Simulation summary

As₂IrLa (space group R-3m, no. 166) by PBEsol (remark: without LO-TO splitting) -> highest phonon wavenumber at q = 0 (without LO–TO splitting) 220 cm^-1
Hf₃Pt₂Se₁₀ (space group C2/m, no. 12), I replacing Se (site 5 of 5), doped with 5% iodine by HSE06+D3(BJ) -> computed gap between the highest occupied and lowest unoccupied levels 0.000 eV